Task: estimate the GGA-PBEsol result for randomly distributed substitutional I on Cu sites in Cu (No. 225) (5.8 per 100 lattice sites) (remark: the lattice partly rebuilt itself on relaxing; a cell changed shape, which a film might not allow; not fully relaxed).
Answer: shortest I–I distance 3.08 Å, minimum interatomic distance r_min for I-Cu pairs 2.49 Å and shortest Cu–Cu distance 2.29 Å

Task: estimate the GGA-PBEsol result for randomly distributed substitutional I on Al sites in Al (No. 225) (5.8 per 100 lattice sites) (remark: the lattice partly rebuilt itself on relaxing; a cell changed shape, which a film might not allow).
Answer: shortest I–I distance 3.18 Å, minimum interatomic distance r_min for I-Al pairs 2.65 Å and shortest Al–Al distance 2.56 Å